zinc-blende InP (F4̄3m, #216), Mg_{In}–P_{In} complex, q = 0, S = 1/2, approximately C1 symmetry
functional: DD-PBE0 on HSE06 geometries
total spin-up minus spin-down population of the In atoms: 0.15 electrons
total spin-up minus spin-down population of the Mg atoms: 0.00 electrons
total spin-up minus spin-down population of the P atoms: 0.84 electrons

bixbyite In₂O₃ (Ia3̄, #206), Mg_{In}–Ti_{In} complex, net charge +1, electron spin 1/2, host In sites with 6 bonds to O averaging 2.18 Å and 6 averaging 2.19 Å, symmetry close to C1
functional: r2SCAN on HSE06 geometries
remark: a lower, rearranged state exists
total spin-up minus spin-down population of the In atoms: -0.01 electrons
total spin-up minus spin-down population of the Mg atoms: 0.00 electrons
total spin-up minus spin-down population of the O atoms: 1.06 electrons
total spin-up minus spin-down population of the Ti atoms: -0.05 electrons